When AgHgI [Pm, monoclinic] is calculated with r²SCAN+rVV10, the conduction-band effective mass is 0.27 m₀. When K3TlNp2Se6 [C2/m, monoclinic] is calculated with r²SCAN+rVV10, the conduction-band effective mass is 17.00 m₀. When Li3Tl2NiO6 [C2/m] is calculated with r²SCAN+U, the conduction-band effective mass is 3.10 m₀. We ran DFT-r2SCAN on Ca4GaSb [Pnma, orthorhombic] and found that its conduction-band effective mass is 0.28 m₀. When CrNpSe4 [P2/m] is calculated with r²SCAN+rVV10, the conduction-band effective mass is 2.70 m₀. We ran r²SCAN+rVV10 on C8H5NiS5 [P2_1, monoclinic] and found that its conduction-band effective mass is 12.00 m₀. We ran r²SCAN+rVV10 on Cs2KCuCl6 [Fm-3m, cubic] and found that its conduction-band effective mass is 7.90 m₀. When Cs3Er2PuS6 [C2/m, monoclinic] is calculated with r²SCAN+rVV10, the conduction-band effective mass is 12.00 m₀. We ran DFT-r2SCAN on KBeGaAs2 [C2/m, monoclinic] and found that its conduction-band effective mass is 0.28 m₀. We ran r²SCAN+U on Ti11O18 [P1, triclinic] and found that its conduction-band effective mass is 3.20 m₀. We ran r²SCAN+rVV10 on C14H10MnN6Ni [C2/m, monoclinic] and found that its conduction-band effective mass is 2.70 m₀. We ran r²SCAN+rVV10 on SrCu2Te2 [P-3m1, trigonal] and found that its conduction-band effective mass is 0.41 m₀. When C12H16FeN2O8 [C2/m, monoclinic] is calculated with r²SCAN+rVV10, the conduction-band effective mass is 2.90 m₀. We ran DFT-r2SCAN on NaMgGaF6 [P-31c, trigonal] and found that its conduction-band effective mass is 0.60 m₀. We ran r²SCAN+rVV10 on Rb3Y2BiSe6 [C2/m, monoclinic] and found that its conduction-band effective mass is 0.77 m₀. We ran DFT-r2SCAN on Ba3Dy4O9 [R32, rhombohedral] and found that its conduction-band effective mass is 0.80 m₀. When KTlMgBr4 [P2_1/m, monoclinic] is calculated with r²SCAN+rVV10, the conduction-band effective mass is 0.73 m₀. When BaAuScSe2S [Cmcm, orthorhombic] is calculated with DFT-r2SCAN, the conduction-band effective mass is 1.00 m₀. When C8H8N2Se [P2_1/c, monoclinic] is calculated with r²SCAN+rVV10, the conduction-band effective mass is 6.20 m₀. We ran r²SCAN+rVV10 on Ba2ScNpS6 [P2_1/c, monoclinic] and found that its conduction-band effective mass is 3.40 m₀. We ran r²SCAN+rVV10 on VTe3 [P21/c] and found that its conduction-band effective mass is 4.30 m₀. We ran DFT-r2SCAN on La3EuZr4O14 [R-3m] and found that its conduction-band effective mass is 19.00 m₀. When NaCa2RhO4 [Cmmm] is calculated with DFT-r2SCAN, the conduction-band effective mass is 0.85 m₀. When Au2(Se2O5)(SeO3)2 [C2/c, monoclinic] is calculated with DFT-r2SCAN, the conduction-band effective mass is 2.30 m₀.